Computed values

amorphous organosilicate dielectric (SiCOH) with a CH2 bridge fraction of 0.25 (model composition Si32C16O48H32), one CO2 molecule
functional: transition-state theory on r2SCAN on r2SCAN+rVV10 geometries
remark: not checked against measurements; the glass is a bond-switching model; uncertain by an order of magnitude or more; a real film may be far more permeable; in some cells a lower path may be missing
median log10 gas permeability over 5 cells (mol·m⁻¹·s⁻¹·Pa⁻¹, dilute limit, 200 °C): -23.1
median log10 gas permeability over 5 cells (mol·m⁻¹·s⁻¹·Pa⁻¹, dilute limit, 400 °C): -20.7

hydrogenated amorphous silicon carbon nitride (SiCN:H) with 21 at.% H (model composition Si46N32C26H28), one HCl molecule, bottleneck in one amorphous cell, ringed by 11 Si, 5 C and 6 N atoms, centred 1.77 Å from the closest atom of the unperturbed matrix, shortest contact d(H–H) = 1.42 Å
functional: transition-state theory on r2SCAN+rVV10
remark: not checked against measurements; the glass is a bond-switching model; for the intact gas, which may also react with the glass; uncertain by an order of magnitude or more; a real film may be far more permeable
decadic logarithm of the gas permeability coefficient in mol·m⁻¹·s⁻¹·Pa⁻¹ for that cell at infinite dilution and 200 °C: -24.6
decadic logarithm of the gas permeability coefficient in mol·m⁻¹·s⁻¹·Pa⁻¹ for that cell at infinite dilution and 400 °C: -21.7

amorphous SiOC (9 at.% C, no H, modeled as Si42C10O64), one Cl2 molecule
functional: transition-state theory on rev-vdW-DF2 on r2SCAN+rVV10 geometries
remark: not checked against measurements; the glass is a bond-switching model; for the intact gas, which may also react with the glass; may be too low, as a cell with no path isn't counted; uncertain by an order of magnitude or more; a real film may be far more permeable; in some cells the top is approximate, as no saddle converged
median log10 gas permeability over 4 cells (mol·m⁻¹·s⁻¹·Pa⁻¹, dilute limit, 200 °C): -26.8
median log10 gas permeability over 4 cells (mol·m⁻¹·s⁻¹·Pa⁻¹, dilute limit, 400 °C): -23.6
median log10 gas permeability over 4 cells (mol·m⁻¹·s⁻¹·Pa⁻¹, dilute limit, 900 °C): -20.1

organosilicate glass (SiCOH) with CH3/Si = 2/3 (Si27C18O45H54 model), one N2 molecule, at the limiting aperture of a single model cell, centered 1.83 Å from the closest atom of the undeformed glass, with a nearest contact of 2.52 Å from diffusant N to network H
functional: transition-state theory on r2SCAN+rVV10
remark: not checked against measurements; the glass is a bond-switching model; one of the path's saddles is unconfirmed, so the barrier may be too low; the top is approximate, as no saddle converged; uncertain by an order of magnitude or more; a real film may be far more permeable
decadic logarithm of the gas permeability coefficient in mol·m⁻¹·s⁻¹·Pa⁻¹ for that cell at infinite dilution and 25 °C: -18.9
decadic logarithm of the gas permeability coefficient in mol·m⁻¹·s⁻¹·Pa⁻¹ for that cell at infinite dilution and 200 °C: -17.0
decadic logarithm of the gas permeability coefficient in mol·m⁻¹·s⁻¹·Pa⁻¹ for that cell at infinite dilution and 400 °C: -16.0